Simulation summary

According to DFT-PBEsol, Heusler Ni2HfAl (Fm-3m) (remark: not checked against measurements) has a squared Drude plasma energy of 22.5 eV².

At the r2SCAN-D4//PBE0-D3(BJ) level, the gas-phase reaction GeCl3(NEt2) → GeCl3(NHEt) + C2H4 (remark: not checked against measurements) shows an activation enthalpy at 298 K (one step) of 269.2 kJ/mol.

At the DLPNO-CCSD(T)/CBS//B3LYP-D4 plus ωB97M-V/SMD solvation level, the aqueous-phase reaction of F⁻ with SiH2F-SiH3 (Si cluster model) that breaks the Si-Si bond (plus 3 explicit H2O, etchant conc. 1 M, proceeding associatively on a path other than the lowest found) (remark: this method missed its lab check; rough, as a constrained structure stands in for a saddle) shows a Gibbs energy barrier at 25 °C (largest rise from the reactants or any minimum reached first) of 68.2 kJ/mol.

According to r2SCAN+rVV10, the reaction O-H* + SiH2(NEt2)2 → O-SiH(NEt2)2* + H2 (first ligand exchange) on amorphous SiO2 with a surface OH density of 4.1 nm⁻² (1.45 nm² supercell) (remark: one patch of a glass that a learned potential made; charges from the smooth valence density) has a Bader charge of the reacting O atom at the transition state of -1.53 e and a Bader charge of the reacting Si atom at the transition state of 2.95 e.

At the HSE06 on r2SCAN geometries level, an O atom (bonded to 1 Ga and 2 Zn at 1.84 to 1.95 Å) in reduced-density amorphous InGaZnO4 (ρ = 5.24 g cm⁻³) (quenched sample no. 7, free of defects) (remark: such values missed their lab check; a learned potential made the glass) shows a quadrupole coupling C_Q of ¹⁷O of 5.65 MHz.

At the PBEsol ΔSCF on r2SCAN+rVV10 geometries level, a surface Al atom (bonded to 6 Ru and 2 Al, and to F of the adsorbate; 0.1 Å above the adsorbate-free surface's top heavy atom) beside reacted SF6 (split into F3S (on Ru), 2 × F (on Al and Ru) and F (on Al)) on bare RuAl(110) (coverage 1.00 per nm²) (remark: its lab check passed, but had no case like this; its calibration, in a metal, may not carry over; other products may be lower) shows a core-level Al 2p3/2 binding energy (from the Fermi level, calibrated to one measured line) of 72.30 eV.

At the optB88-vdW//rev-vdW-DF2 level, MoO2 on Si-precovered Mo(110) (16.9 Si/nm²) (surface cell area 1.12 nm²) (remark: the same calculation in rev-vdW-DF2 missed its lab check on clean surfaces) shows an adsorption energy (negative if bound) of -4.76 eV.

At the r2SCAN+rVV10 level, a C atom (bonded to 2 H, N and C; one of 2 alike) of intact adsorbed SiH3(NEt2) on Si(100)-p(2×2) (clean, buckled dimers) (adsorbed at a surface density of 0.85 × 10¹⁴ per cm²) (remark: at best metastable, as a reacted form is lower) shows a bond length C-H of 1.09 Å, a bond length C-N of 1.51 Å, a bond length C-C of 1.52 Å and a height above the adsorbate-free surface's top heavy atom of 2.3 Å.

According to ωB97M-V/C-PCM//B3LYP-D4, Si–N hydrolysis (cluster: Si(OH)3-NHCH3, model for: SiCN, reagent and solvent: water) (extra explicit H2O: 3, medium: pure water, mechanism: associative) (remark: this method missed its lab check; in ωB97M-V/SMD it lies below a neighboring minimum, so is no barrier from that side) has a Gibbs energy of the first transition state relative to the separated reactants (Si-O forms and H transfer, 25 °C) of 52.4 kJ/mol and a Gibbs energy of the second transition state relative to the separated reactants (2 H transfers, 25 °C) of 46.4 kJ/mol.

According to PBE0-D3(BJ)//ωB97X-D3(BJ), the gas-phase dissociative electron attachment e⁻ + Zr(OMe)4(OH2) → Zr(OMe)3(OH2) + OCH3⁻ (remark: not checked against measurements) has a thermochemical threshold energy at 0 K of 3.27 eV.

According to ωB97M-V//ωB97X-D3(BJ), gaseous C5Me5H (name: pentamethylcyclopentadiene) has a change in the cation's energy on relaxing from the neutral's geometry of -0.21 eV.

At the r2SCAN-D4//ωB97X-D3(BJ) level, ion-pair production in the gas phase (e + CI2 → CI⁺ + I⁻ + e) (remark: not checked against measurements) shows a thermochemical threshold energy at 0 K of 7.86 eV.

According to optB88-vdW//rev-vdW-DF2, CH3* on Co/Si-terminated CoSi(100) (surface cell area 1.17 nm²) (remark: not checked against measurements; the surface itself rearranges; at best metastable in rev-vdW-DF2) has a mean adsorption energy per adsorbate (negative if bound) (13.7 per nm²) of -1.03 eV.

At the LAK + defect scattering theory level, interstitial O in TiSi (Pnma) (remark: not checked against measurements; only the initial slope, as a whole at.% may add far less) shows a residual resistivity in the dilute limit (averaged over directions) of 43.9 μΩ cm per at.%.

According to DFT-r2SCAN, a Zn atom (bonded to 4 O; 3.12 Å from the defect) at an O vacancy holding one H (charge +1; as H on metal; the missing O was bonded to 2 In and 2 Zn; nearest metals In at 2.1 Å, Zn at 2.2 Å, In at 2.5 Å, Zn at 2.7 Å and Zn at 2.7 Å) in amorphous In-Zn oxide (In:Zn = 1:3) (remark: such values missed their lab check; a learned potential made the glass; the sign means little, as η is near 1) has a quadrupole coupling C_Q of ⁶⁷Zn of 19.3 MHz and a field-gradient asymmetry η of 0.95.

According to r2SCAN-D4/SMD//B3LYP-D4, the Si–Si oxidation reaction between the HO2⁻ anion and the Si(SiH3)3–SiH3 molecular cluster model of silicon in water (3 extra explicit H2O, [etchant] = 1 M, multistep oxidation pathway) (remark: this method missed its lab check; a structure keeps a stray imaginary mode) has a Gibbs energy of the reactant complex relative to the separated reactants (25 °C) of 23.9 kJ/mol.

According to rev-vdW-DF2, the reaction Rh(C2H4)2(Cp)* → Rh(C2H4)(Cp)* + C2H4* on Rh(111) precovered with 1.3 (Cp) per nm² (surface cell area 1.57 nm²) (remark: this method missed its lab check on clean surfaces' barriers) has an activation barrier from the adsorbed reactant of 1.05 eV and an energy of the transition state less that on the clean surface, both relative to the gas of -0.19 eV.

According to PBE0-D3(BJ)/SMD//B3LYP-D4 with 12 explicit outer waters, the aqueous equilibrium [Ge(OH)4] + C2H5NO2 ⇌ [Ge(C2H4NO2)(OH)3(H2O)] (ligand, in any protonation state: glycinate) (remark: not checked against measurements, and ωB97M-V/SMD's mean absolute error on binding constants is 1.8 log units) has a log10 of the equilibrium constant at 25 °C of -1.9.

According to scalar-relativistic r2SCAN, an isolated pair of neutral In and Sb atoms (lowest electronic state found, spin-unrestricted) has an expectation value of S² (0.8 Å apart) of 2.01, an expectation value of S² (0.9 Å apart) of 0.59, an expectation value of S² (1 Å apart) of 0.00, an expectation value of S² (1.1 Å apart) of 0.00, an expectation value of S² (1.2 Å apart) of 0.00 and an expectation value of S² (1.3 Å apart) of 0.00.

At the harmonic transition-state theory on r2SCAN+rVV10//rev-vdW-DF2 level, the reaction Si2* → 2 Si* on Al-terminated Al3Ta(110) (remark: the same calculation in rev-vdW-DF2 missed its lab check on barriers) shows a log10 of the forward rate constant in s⁻¹ (200 °C) of 4.9, a log10 of the forward rate constant in s⁻¹ (300 °C) of 6.3, a log10 of the forward rate constant in s⁻¹ (400 °C) of 7.3 and a log10 of the backward rate constant in s⁻¹ (300 °C, per site at unit coverages) of 11.5.

At the r2SCAN+rVV10 level, a Hf atom (in C6H18HfN3; bonded to 3 N, and to 2 O of the surface) of the adsorbed product of the step O-H* + Hf(NMe2)4 → O-Hf(NMe2)3* + HNMe2 on hydroxyl-covered monoclinic ZrO2(-111) with a bridging OH density of 4.5 × 10¹⁴ cm⁻² (adsorbed at a surface density of 0.75 × 10¹⁴ per cm²) (remark: the product may have lower forms) shows a shortest bond length Hf-N of 2.07 Å, a longest bond length Hf-N of 2.18 Å, a shortest bond length Hf-O (to the surface) of 1.90 Å, a longest bond length Hf-O (to the surface) of 2.18 Å and a height above the adsorbate-free surface's top heavy atom of 1.2 Å.

According to r2SCAN+rVV10, OCH3(ads) on clean Cu(111) (coverage 1.14 × 10¹⁴ cm⁻², molecular state) has a deformation energy of the surface of 0.12 eV, a deformation energy of the adsorbate of 0.10 eV, an interaction energy of the deformed adsorbate and surface of -2.93 eV, a nonlocal dispersion term of the adsorption energy of -0.21 eV, a zero-point energy change on adsorption of 0.14 eV and a highest harmonic wavenumber of the adsorbate of 3075 cm-1.

At the RPBE ΔSCF on r2SCAN+rVV10 geometries level, a C atom (in C2H5; bonded to 3 H and C) of reacted ZnEt2 (split into C2H5Zn (on Ni and Si) and C2H5 (on Si)) on NiSi(010) (clean surface, Pnma indexing, b = shortest axis) (adsorbed at a surface density of 0.44 × 10¹⁴ per cm²) (remark: its lab check passed, but had no case like this; the thin slab distorts; the surface is metastable, as it has a lower form; other products may be lower) shows a core-level C 1s binding energy (from the Fermi level, calibrated to one measured line) of 284.32 eV.

At the r2SCAN+rVV10 level, w-Ga0.75Sc0.25N:Lu with Lu at 16.7% of cation sites (unstressed single-domain crystal, disorder represented by a single Ga28Sc12Lu8N48 quasirandom cell) (remark: this method missed its lab check) shows a piezoelectric constant d33 of 24.8 pm/V, a piezoelectric constant d31 of -9.3 pm/V, a piezoelectric constant d15 of -3.2 pm/V and a piezoelectric constant d33,f of a clamped film (along c) of 12.34 pm/V.

According to PW6B95-D3(BJ)//ωB97X-D3(BJ), the gas-phase ligand exchange Rh(MeCp)(chd) + AlH3 → RhH(chd) + AlH2(MeCp) (chd: 1,3-cyclohexadiene) (remark: not checked against measurements) has a reaction enthalpy at 298 K of 142.4 kJ/mol.

At the ωB97X-D3(BJ) level, gaseous c-C4H3F5⁺ (doublet, cation of: 1,1,2,2,3-pentafluorocyclobutane) shows a least positive Hirshfeld charge on one F atom of -0.04 e, a most positive Hirshfeld charge on one F atom of 0.04 e, a least positive Hirshfeld charge on one C atom that bears no H of 0.24 e, a most positive Hirshfeld charge on one C atom that bears no H of 0.26 e, a Hirshfeld charge on the CH2 group of 0.17 e and a Hirshfeld charge on the CH group of 0.18 e.

According to r2SCAN ΔSCF on r2SCAN+rVV10 geometries, a Br atom (bonded to H, and to Hf of the surface; donating an H bond to O) of intact adsorbed HBr on hydroxylated (-111) surface of monoclinic HfO2 with 2.3 terminal and 2.3 bridging OH groups per nm² (adsorbed at a surface density of 0.76 × 10¹⁴ per cm²) (remark: its lab check passed, but had no case like this; at best metastable, as a reacted form is lower) has a core-level Br 3d5/2 binding energy (from the vacuum level of the adsorbate-free surface, calibrated to one measured line) of 75.03 eV.

According to r2SCAN+rVV10//rev-vdW-DF2, the conversion of adsorbed CH3CH and adsorbed oxygen into adsorbed CH3C and adsorbed OH on Ir(211) (remark: the same calculation in rev-vdW-DF2 missed its lab check) has an activation barrier from the separately adsorbed reactants of 1.77 eV.

At the RPBE on r2SCAN+rVV10 geometries level, Ag single atom on suspended monolayer h-BN containing a four-atom vacancy cluster (N + 3 nearest neighbours) (remark: not checked against measurements; leaving the opening costs more) shows a barrier to pass through the sheet from where it lands of 0.05 eV.

At the DFT-r2SCAN level, an O atom (bonded to 3 In and 1 Ga at 1.85 to 2.22 Å) in amorphous indium gallium oxide with an atomic In:Ga ratio of 3:1 (quenched sample no. 3, free of defects) (remark: such values missed their lab check; a learned potential made the glass) shows a quadrupole coupling C_Q of ¹⁷O of 1.89 MHz and a field-gradient asymmetry η of 0.55.

According to LAK on r2SCAN geometries, an O atom (bonded to 2 In and 1 Ga; to 2 In, 1 Ga and 1 Zn without the defect; 2.34 Å from the defect) at an O vacancy holding one H (charge -1; as H on metal; the missing O was bonded to 2 In, 1 Ga and 1 Zn; nearest metals Zn at 1.9 Å, In at 2.0 Å, In at 2.5 Å, Ga at 2.6 Å and Zn at 3.2 Å) in amorphous mixed oxide of indium, gallium and zinc in the atomic proportions 2:1:2 (remark: such values missed their lab check; a learned potential made the glass; metals trap two of the electrons, and in HSE06 such forms are almost never as stable as charge +1) has a quadrupole coupling C_Q of ¹⁷O of 4.23 MHz.

According to r2SCAN ΔSCF on HSE06 geometries, a C atom (bonded to 3 Si at 1.76 to 1.77 Å; 3.2 Å from the defect's centre; 1.5 Å into the 4H-SiC from the interface at the Si face (0001) of 4H-SiC) at a regular C-C bond with added H (charge -1; 0.5 Å into the 4H-SiC from the interface at the Si face (0001) of 4H-SiC) in a stack of SiO2/4H-SiC (polar faces, model 4) (remark: atoms' shifts narrowly missed their lab check; one small model of the interface; the named bond stays whole, and another breaks) has a core-level C 1s binding-energy shift (relative to the same atom without the defect) of -3.10 eV.